First-principles data

crystal; space group; system; functional; shortest Gd–As separation, defect charge 0 [Å]; displacement of Gd from the lattice site in charge state 0 [Å]
ordered AlSb0.75As0.25; P-43m; gadolinium substitutional on aluminum, ordered phase of the alloy; DD-RSH-CAM; 2.79; 0.23